Calculated properties

- monoclinic HfO<sub>2</sub>, Cu at an interstitial site neighboring Ba substituting for Hf, charge -3, atom: Ba with 7 O at 2.39 to 2.63 Å and 1 Cu at 2.97 Å, part of the defect: HSE06 ΔSCF on r2SCAN geometries (remark: such values missed their lab check, which had only other elements) Ba 3d BE shift referenced to the barium-on-hafnium defect with charge -2 -0.05 eV